Computed values

At the r2SCAN+rVV10 on rescaled rev-vdW-DF2 geometries level, Ge in place of one Mo atom in the top plane of the Mo(110) surface (remark: the same calculation in rev-vdW-DF2 missed its lab check on pure metals) shows a formation energy of substitutional Ge on the Mo site (referenced to the elemental solids) of -1.65 eV and a segregation energy relative to the equivalent site 4.4 Å below the surface (negative if this site is favored) of -1.65 eV.

According to ωB97M-V//ωB97X-D3(BJ), the gas-phase negative-ion formation process OsCl + e⁻ → Cl⁻ + Os (remark: not checked against measurements; includes a large, rough spin-orbit shift) has an Eth (thermochemical, 0 K) of -0.06 eV.

At the B3LYP-D4/C-PCM level, the first intermediate in the aqueous cleavage of the Si-O bond of Si(C2H5)(OH)2-OSiH3 (a cluster model of a low-k film or a silane's monolayer) by HF with H3O⁺ (3 further explicit waters, etchant at 1 mol/L, its parts already together, associative path; at this point: adduct) shows a Si(central)–O(leaving) bond length of 1.653 Å, a new Si–F bond length of 1.710 Å and an angle of the new bond relative to the bond to the leaving group of 94 deg.

At the CCSD(T)//ωB97X-D3(BJ) level, the WF4 + H⁺ + 2e⁻ channel in the electron ionization of gas-phase WHF4 (remark: not checked against measurements) shows an Eth (thermochemical, 0 K) of 15.86 eV.

According to HSE06 band edges on the r2SCAN+rVV10 line-up, a shorted FeCAP made of (111)-oriented Pca21 Hf0.5Zr0.5O2 and Ru(0001) electrodes (6 cation planes thick, ordered alloy, hcp Ru strained to fit the film, abrupt single-domain model, polarization counted from cubic fluorite, with Ta in place of all the outermost cations and 1/2 O added for each outermost cation at its top interface, polarized toward the top interface) (remark: this method missed its lab check; the film became distorted at an interface) has an EC − EF at the interface that the polarisation points away from of 2.13 eV, an EC − EF at the interface that the polarisation points towards of 1.69 eV, a hole barrier Φh at the interface with negative bound polarization charge of 3.59 eV and a hole barrier Φh at the interface with positive bound polarization charge of 4.04 eV.

According to r2SCAN on HSE06 geometries, interstitial C in monoclinic HfO2 (space group P21/c) (charge +3, spin 1/2, about C1 symmetry, nucleus: O with 1 C at 1.39 Å and 3 Hf at 2.24 to 2.30 Å, 1.39 Å from the atom with the most spin) (remark: this charge is never the stable one) has a nuclear quadrupole coupling constant of ¹⁷O of -7.54 MHz and a site spin magnetisation (Voronoi-cell integration) of 0.070 electrons.

According to HSE06 on r2SCAN+rVV10 geometries, monoclinic (P21/c) Hf0.5Zr0.5O2 with Be on 6.25% of the cation sites and compensating vacancies on 3.12% of the O sites (stress-free, one quasi-random Hf15Zr15Be2O62 cell) (remark: not checked against measurements) has a calculated E_gap (counting any defect levels) of 5.34 eV.

According to scalar-relativistic LDA, an isolated neutral Xe–Re atom pair (lowest electronic state found, relative to the separate atoms) (remark: not checked against measurements; lacks spin-orbit coupling, which matters here) has a V(r = 1.2 Å) of 137.5 eV, a V(r = 1.3 Å) of 91.66 eV, a V(r = 1.4 Å) of 60.90 eV, a V(r = 1.5 Å) of 40.58 eV, a V(r = 1.6 Å) of 26.91 eV and a V(r = 1.8 Å) of 11.87 eV.

At the PBEsol level, randomly distributed Si vacancies in Rh2Si (space group Pnma, #62) (6.2 per 100 lattice sites, or 19% of the Si sites) (remark: the perfect host distorts too) shows an atomic RMSD from ideal lattice sites of 0.10 Å and a largest principal strain against the perfect crystal at equal volume (in any cell, uncertain by up to 2 points) of 1.0 %.

According to B3LYP-D4/C-PCM with no outer waters, aqueous-phase [Sc(HO2)(OH)(H2O)4]+ (distorted pentagonal bipyramidal, singlet, ligand bound by 1 O and 1 OH, protonated at coordinated O; ligand, in any protonation state: peroxide) has an O–H bond length for the most positively charged H of 0.970 Å, a zero-point energy (ZPE) of 329.3 kJ/mol and a ligancy of Sc of 7.

According to ωB97M-V//ωB97X-D3(BJ), the gas-phase reaction HfCl4 + Si(OOH)(OSiH3)3 → Hf(OOSi(OSiH3)3)Cl3 + HCl (second reactant: a molecular model of a hydroperoxide; surface modeled: silica) (remark: another of the model's groups binds in the highest saddle, which may lie too low) has an Eckart tunnelling correction κ for the highest-energy TS at 100 °C of 1, an Eckart tunnelling correction κ for the highest-energy TS at 200 °C of 1, an Eckart tunnelling correction κ for the highest-energy TS at 300 °C of 1 and an Eckart tunnelling correction κ for the highest-energy TS at 400 °C of 1.

According to r2SCAN+rVV10, the reaction H* + H* → H2(g) (recombinative desorption) at the two atoms of one dimer (Ge-H and Sn-H) on otherwise clean Ge(001)-2×1 (2.56 nm² cell) (remark: not checked against measurements; the surface rearranged as it relaxed) has a reaction energy with products at infinite separation of 0.86 eV, a ΔEr to the adsorbed product state, prior to desorption of 0.79 eV and an energy required to desorb the gaseous product of 0.07 eV.

At the r2SCAN level, a Ru interstitial (Ru_{i}) in rhombohedral FOY shows a ruthenium Bader net charge at a total defect charge of -2 of -0.75 e.

According to ωB97M-V//ωB97X-D3(BJ), the gas-phase dissociative ionization e⁻ + SiH2Me2 → SiHMe2 + H⁺ + 2 e⁻ (remark: not checked against measurements) has an Eth (thermochemical, 0 K) of 17.46 eV.

According to CCSD(T)//ωB97X-D3(BJ), the gas-phase dissociative ionization e⁻ + PdMe2 → PdMe + CH3⁺ + 2 e⁻ (remark: not checked against measurements) has an Eth (thermochemical, 0 K) of 12.08 eV.

According to rev-vdW-DF2, I atom transfer from adsorbed SiH2I2 to the Si-terminated C54-TiSi2(111) surface, leaving SiH2I* (remark: this method missed its lab check; it probably has a faster way to split) has an energy of the activated complex relative to the reactant in the gas phase of -0.16 eV.

According to r2SCAN + Kubo-Greenwood on PBEsol geometries, randomly distributed Ni_Si substitutional defects in NiSi2 (space group Fm-3m, #225) (12.1 per 100 lattice sites, or 18% of the Si sites, atoms at rest, averaged over directions) (remark: not checked against measurements) has a ρ0 of 68.8 μΩ cm and a concentration-normalised residual resistivity of the defects of 5.7 μΩ cm per % of sites.

At the harmonic transition-state theory on optB88-vdW//rev-vdW-DF2 level, the reaction Al(CH3CH(CH2)CH3)3Cl* + ScCp2* → Sc(CH3CH(CH2)CH3)Cp2* + Al(CH3CH(CH2)CH3)2Cl* on Al/Sc-terminated Al3Sc(111) (remark: the same calculation in rev-vdW-DF2 missed its lab check on barriers) shows a common logarithm of the rate constant of the forward reaction in s⁻¹ per site, at 200 °C and unit coverages of -3.0, a common logarithm of the rate constant of the forward reaction in s⁻¹ per site, at 300 °C and unit coverages of -0.5 and a common logarithm of the rate constant of the forward reaction in s⁻¹ per site, at 400 °C and unit coverages of 1.4.

At the B3LYP-D4/C-PCM level, the intermediate in the aqueous cleavage of the Si-O bond of Si(OSiH3)(OH)2-OSiH3 (a cluster model of SiO2) by F⁻ with NH4⁺ (3 further explicit waters, etchant at 1 mol/L, its parts already together, associative path; at this point: adduct) shows a Si(central)–O(leaving) bond length of 1.774 Å, a new Si–F bond length of 1.718 Å and an angle of the new bond relative to the bond to the leaving group of 179 deg.

According to r2SCAN ΔSCF on r2SCAN+rVV10 geometries, an O atom (in CO; bonded to C) of reacted COS (split into CO (on Ir) and S (on Ir)) on bare Ir(111) (coverage 0.98 per nm²) (remark: its lab check passed, but had no case like this; other products may be lower) has an O 1s core-level binding energy relative to EF (calibrated against one experimental peak) of 532.13 eV.

According to PBEsol, wurtzite AlN with In on 8.33% of the cation sites and La on 8.33% of the cation sites (stress-free, one quasi-random Al40In4La4N48 cell, single domain) (remark: the same calculation in r2SCAN+rVV10 missed its lab check) has a piezoelectric coefficient d33 of 7.4 pm/V, a piezoelectric coefficient d31 of -3.2 pm/V, a piezoelectric coefficient d15 of -6.1 pm/V and a d33,f (clamped film, along c) of 5.10 pm/V.

At the rev-vdW-DF2 on r2SCAN+rVV10 geometries level, the reaction Mg-O + H2O → Mg-OH + H-O of one molecule with one Mg-O bond in MgSiO3 in the amorphous state (lowest found in a search over such bonds) (remark: the same calculation in r2SCAN+rVV10 missed its lab check on reaction energies; a learned potential made the glass; the search is unsure in glasses with a metal; the attacked bond doesn't fully break) shows an energy of the product minus that of the free molecule plus the empty glass of -0.83 eV.

At the r2SCAN+rVV10//rev-vdW-DF2 level, NH-covered Al-terminated NiAl(100) (1.0 nm² cell) (remark: not checked against measurements; the surface itself rearranges) shows an E_f per adsorbate at 6.0 nm⁻² (average, referenced to NH3(g) and H2(g)) of -1.31 eV, an E_f per adsorbate at 8.0 nm⁻² (average, referenced to NH3(g) and H2(g)) of -1.22 eV and an E_f per adsorbate at 12.1 nm⁻² (average, referenced to NH3(g) and H2(g)) of -1.10 eV.

At the ωB97M-V//ωB97X-D3(BJ) level, the gas-phase dissociation AlMe2(OPh)⁻ → AlMe2⁻ + OPh (remark: not checked against measurements) shows a dissociation energy at 0 K of 3.63 eV.

According to r2SCAN+rVV10, wurtzite AlN with Mg on 12.5% of the cation sites and Mo on 4.17% of the cation sites (stress-free, one quasi-random Al40Mg6Mo2N48 cell, lowest unconstrained path found for polarization reversal in 48 formula units) has a VTS per cation of 21.93 Å³, an axial ratio c/a of the saddle-point configuration of 1.598 and a calculated E_gap (at the transition state) of 1.03 eV.

According to r2SCAN on r2SCAN+rVV10 geometries, a surface Co atom (bonded to 9 Co, and to Cl of the adsorbate; 0.1 Å above the adsorbate-free surface's top heavy atom; one of 6 alike) beside reacted BCl3 (split into BCl (on Co) and 2 × Cl (on Co)) on adsorbate-free Co (0001) facet (coverage 1.19 per nm²) (remark: other products may be lower) has a Co Bader charge (ground state) of 0.12 e, a Q_Bader of Co (final state, incl. core-hole charge) of 0.00 e, a spin magnetic moment localised on the cobalt site in the ground state (GS) of 1.85 Bohr magnetons and a local spin moment of Co in the presence of the core hole of 0.51 Bohr magnetons.

According to rev-vdW-DF2, homoatomic Ru adatoms on the ruthenium (10-15) surface (1.35 nm² cell) (remark: not checked against measurements; lies above a mixture of thinner and denser layers in rev-vdW-DF2) has a mean energy of formation per adsorbate from Ru(s) at 3.0 per nm² of 0.07 eV, a mean energy of formation per adsorbate from Ru(s) at 11.8 per nm² of 0.06 eV and a mean energy of formation per adsorbate from Ru(s) at 14.8 per nm² of 0.07 eV.

At the PBEsol on r2SCAN geometries level, interstitial Cu in IrO2 (space group P42/mnm) (remark: not checked against measurements; a structure wasn't relaxed in its final electronic state) shows a solution energy of Cu relative to bulk Cu of 3.11 eV.

According to LAK on r2SCAN geometries, rhombohedral InGaZnO4 (R3m) with Ti substituting for 11.1% of the Zn (1.4×10²¹ dopants per cm³) (crystal with Ga and Zn in separate layers, periodic array of neutral dopants, at the undoped r2SCAN lattice, no spin-orbit coupling) (remark: not checked against measurements) has a Ti character at the bottom of the conduction band of 0.6 % and a CBM spin splitting (minority − majority) of 0.008 eV.

According to r2SCAN, Tc at a substitutional site (TcC) in C (space group Fd-3m, #227) (in its lowest form at each charge) has a relaxation volume for q = -1, EF at the VBM of 13.6 Å³, a relaxation volume ΔV_rel of the -1 charge state, Fermi energy at the conduction band edge of 12.7 Å³, a biaxial strain coefficient of the formation energy ((001) plane, tensile strain positive) in charge state -1, Fermi energy at the valence-band maximum of -682 meV/% and a strain derivative of the defect formation energy under uniaxial tension along [110], charge state -1, Fermi level at the VBM of -336 meV/%.

According to r2SCAN+rVV10, a C atom (bonded to 3 H and Si; one of 6 alike) of intact adsorbed SiMe3(NHSiMe3) on bare (0001) surface of α-Al2O3 (coverage 0.73 per nm²) has an interatomic distance between bonded C and H atoms of 1.09 Å, an interatomic distance between bonded C and Si atoms of 1.85 Å and a vertical offset Δz from the highest non-H atom of the pre-adsorption surface of 2.5 Å.

At the PBE0-D3(BJ) level, gaseous [CoBr2]2 (remark: a ground state's spin is unsure) shows a shortest centre–ligand Co–Br bond length of 2.239 Å, a maximum Co-Br distance between the central atom and its ligands of 2.413 Å, an IAO atomic charge at the Co centre of 1.10 e, a QTAIM atomic charge q(Co) at the central atom of 1.05 e and a separation of the two central atoms of 3.196 Å.